DFT results

LDA run on CGeSi4 (space group P3m1, No. 156), substitutional Al impurity at the Ge site (AlGe), site fraction 1/4 finished: near-Fermi-level density of states (DOS, window half-width ≈ 0.4 eV) = 0.134 states/eV per atom
LAK run on BN (space group Fmm2), sheet, 1 layer finished: E_vac − E_VBM = 6.05 eV
PBE run on half-Heusler BiMgNi (space group F-43m, No. 216), (110)-oriented surface, slab thickness = 11.1 Å finished: theoretical bandgap = 0.00 eV
PBEsol run on TiTaCo2Si2 (space group Pmn21), (100) surface, 7.3 Å film finished: E_surf = 3.18 J m-2
r2SCAN run on Cd2O8SSe (space group Pm, No. 6), neutral O monovacancy (VO) (site 2 of 6), 24-atom simulation cell, with respect to the elemental phases (remark: doubtful: it includes the strain energy of another functional's geometry) finished: E_f = 1.31 eV
PBE0@PBE run on α-NaAlO2 (space group R-3m) finished: theoretical largest energy gap near the Fermi level = 7.181 eV, theoretical energy gap between occupied and unoccupied states = 7.181 eV
LDA run on MnP4Rh (space group P2/m, No. 10), (110)-oriented surface, slab thickness = 4.8 Å (remark: doubtful) finished: electron work function = 5.01 eV
r2SCAN run on Ag2CuI4Na (space group P-42m, No. 111) finished: maximum phonon frequency at Γ (simulation cell) = 172.6 cm-1
PBE0@PBE run on O6Si2Sn (space group C2, No. 5) finished: theoretical bandgap = 6.05 eV
PBE+D3(BJ) run on rutile F2Mg (space group P42/mnm, No. 136), neutral Mg monovacancy (VMg), supercell of 24 atoms finished: net spin magnetic moment per cell = 2 Bohr magnetons, max. atomic spin moment m_s = 0.377 Bohr magnetons
PBE run on Bi, (11-20)-oriented film, thickness: approx. 9 Å finished: electron work function = 3.97 eV
PBEsol run on HfN3Ti2 (space group P-3m1, No. 164) finished: near-Fermi-level density of states (DOS, window half-width ≈ 0.4 eV) = 0.376 states/eV per atom